Calculated properties

compound & symmetry & case & method & mean density of states in a window of roughly ±0.2 eV centred on E$_{F}$ [states/eV per atom] \\
\hline
C$_{4}$GeSi$_{3}$Sn$_{2}$ & #160 & +0.5% biaxial strain parallel to (0001) & r2SCAN meta-GGA & 0.084 \\